* AlIn<sub>2</sub>O<sub>6</sub>V (R3, #146), neutral vanadium-on-In antisite (site 2 of 2), 40-atom simulation cell: HSE06 mean outward displacement of first-shell atoms from the defect site -0.095 Å, largest atomic shift in the host crystal 0.125 Å
* SiSn<sub>11</sub> (C2, #5): MACE-MPA-0 (machine-learned potential) arithmetic mean of the Voigt and Reuss shear moduli 10.61 GPa, aggregate Young's modulus Y (VRH) 28.40 GPa, Γ-point frequency of the computational cell's topmost phonon branch 258.8 1/cm, enthalpy of mixing ΔH<sub>mix</sub> with respect to pure P43212 silicon and P43212 tin 32.34 meV/atom, Hill-averaged Poisson ratio 0.338, estimated Vickers hardness (empirical correlation) 1.603 GPa
* Ge<sub>3</sub>Ni<sub>2</sub>RhSc<sub>3</sub> (Amm2, #38): MS0 (remark: doubtful: it includes the strain energy of another functional's geometry) formation enthalpy -0.90 eV/atom
* Al<sub>5</sub>AsNPSb<sub>2</sub> (Cm, #8): r2SCAN (remark: doubtful: the cell and its end members may not have kept one structure) ΔH<sub>mix</sub> relative to Al<sub>5</sub>P<sub>2</sub>AsSb<sub>2</sub> (Imm2) and Al<sub>5</sub>N<sub>2</sub>AsSb<sub>2</sub> (Imm2) 38.59 meV/atom
* Co<sub>4</sub>Ga<sub>3</sub>Mg (R-3m, #166), (11-20)-oriented surface, 10.1 Å thick: HSE06 calculated electronic band gap 0.00 eV
* TaNb2MoCo8 (P-4m2), Zr substituting for Nb, 1 in 4: r2SCAN DOS near E<sub>F</sub> (about ±0.4 eV) 1.440 states/eV per atom
* ordered Ga<sub>0.5</sub>Al<sub>0.5</sub>N (Cm, #8), (010)-oriented surface, 6.3 Å thick: r2SCAN surface formation energy 2.22 J/m2
* Ag<sub>2</sub>IrZn<sub>5</sub> (C2/m, #12), neutral Ag<sub>Ir</sub>, 32 atoms per supercell, pure elements as reference: PBEsol E<sub>form</sub> 0.78 eV
* BaLiP (P6<sub>3</sub>/mmc, #194), (11-20)-oriented surface, 4.5 Å thick: MACE-MPA-0 (machine-learned potential) surface formation energy 0.51 J/m2
* HfNiPtZn (I-4m2, #119), (100)-oriented surface, 9.9 Å thick: HSE06 DOS near E<sub>F</sub> (about ±0.2 eV) 0.498 states/eV per atom
* TiW<sub>3</sub> (Fm-3m, #225), (110)-oriented surface, 6.7 Å thick: HSE06 (remark: doubtful: it includes the strain energy of another functional's geometry) surface formation energy 3.28 J/m2
* tantalum disilicide (P3<sub>1</sub>12, #151), Ru<sub>Si</sub>, 1 of 18 replaced: LDA DOS near E<sub>F</sub> (about ±0.4 eV) 0.381 states/eV per atom
* Ga<sub>3</sub>N<sub>2</sub>P (P3m1, #156), (11-20)-oriented surface, 8.5 Å thick: HSE12 (remark: doubtful: it includes the strain energy of another functional's geometry) surface formation energy 0.64 J/m2
* GaS<sub>2</sub> (P-1, #2), two-dimensional structure, 3 monolayers: PET-OMAD-S+D3(BJ) (machine-learned potential) cleavage energy E<sub>cl</sub> 0.51 J/m2
* ZrTi2In5 (I4/mmm), (100) surface, 10.6 Å film: HSEsol workfunction 4.22 eV
* AlSc<sub>5</sub>Zn<sub>4</sub> (P4/mmm, #123), (101)-oriented surface, 6.5 Å thick: PBEsol workfunction 3.59 eV
* ordered Mg<sub>0.375</sub>Cd<sub>0.375</sub>Zn<sub>0.25</sub>S (P-4, #81): DD-r2SCANH calculated widest gap in the density of states around E<sub>F</sub> 3.915 eV, calculated ε(lowest unoccupied) − ε(highest occupied) 3.915 eV
* CdNaO<sub>2</sub>Rb, (001) slab, about 7 Å thick, orientation given in the ordered crystal's axes, with thallium in place of the outermost rubidium: HISS calculated electronic band gap 3.24 eV
* Ge<sub>2</sub>Sn (Pmm2, #25), neutral V<sub>Ge</sub> (site 4 of 8), 24-atom supercell, Sn-rich conditions: PBEsol E<sub>form</sub> 1.97 eV
* Fe<sub>2</sub>Mg (Fd-3m, #227), Pb<sub>Mg</sub>, 1 of 8 replaced: AM05 (remark: doubtful: it includes the strain energy of another functional's geometry) ΔE<sub>sub</sub> 0.73 eV
* ordered W<sub>0.5</sub>Mo<sub>0.5</sub>S<sub>2</sub>, vanadium incorporated on the Mo sublattice in a sheet, 1 of 6 replaced: MACE-MPA-0 (machine-learned potential) ΔE<sub>sub</sub> -0.03 eV
* ordered Ga<sub>0.125</sub>Al<sub>0.875</sub>As (Pmm2, #25): r2SCAN50 calculated electronic band gap 4.13 eV
* ordered Ge<sub>0.375</sub>Sn<sub>0.125</sub>Si<sub>0.5</sub> (Cm, #8): r2SCAN calculated density 4.129 g/cm³, mean nearest-neighbour distance 2.401 Å, unit-cell parameter a 8.003 Å, b-axis length 7.994 Å, lattice constant c 6.912 Å, lattice angle β of the conventional cell 125.3 °
* Ca4Zr3TaN8 (R-3m), W substituting for Zr, 1 in 6: r2SCAN unit-cell parameter a 6.492 Å, lattice constant c 16.67 Å, mean distance between the dopant and its 6 nearest neighbours 2.183 Å, per-atom volume change ΔV/V<sub>0</sub> -1.796 %
* BCo<sub>6</sub>Hf<sub>2</sub> (P4/mmm, #123), neutral Co<sub>Hf</sub>, 36 atoms per supercell, pure elements as reference: HSE06 (remark: doubtful: it includes the strain energy of another functional's geometry) E<sub>form</sub> -0.52 eV
* Ti3Pt3Ge2Si (Imm2): PBEsol lowest zone-centre optic mode frequency (negative when imaginary) 97.21 1/cm
* A15 IrCr₃, bismuth atom occupying an iridium lattice site, 1 out of 8: r2SCAN DOS near E<sub>F</sub> (about ±0.4 eV) 1.208 states/eV per atom
* FePdPt<sub>4</sub> (P4/mmm, #123), (110)-oriented surface, 7.7 Å thick: vdW-DF2 (remark: doubtful: it includes the strain energy of another functional's geometry) surface formation energy 1.35 J/m2
* Ti2GaC MAX phase (P63/mmc), Mo substituting for Ti, 1 in 16: HSE06 DOS near E<sub>F</sub> (about ±0.4 eV) 0.262 states/eV per atom
* copper metasilicate (Pmma, #51), vanadium incorporated on the Si sublattice, 1 of 8 replaced: r2SCAN+rVV10 (remark: not the ground state; doubtful) total spin magnetic moment of the cell 7 Bohr magnetons, largest atomic spin magnetic moment 0.722 Bohr magnetons
* CoY<sub>3</sub> (Pnma, #62), (001)-oriented surface, 12.3 Å thick: r2SCAN+rVV10 DOS near E<sub>F</sub> (about ±0.2 eV) 1.248 states/eV per atom
* B<sub>3</sub>Ir (P6<sub>3</sub>/mmc, #194), (11-20)-oriented surface, 4.4 Å thick: r2SCAN+SOC workfunction 5.28 eV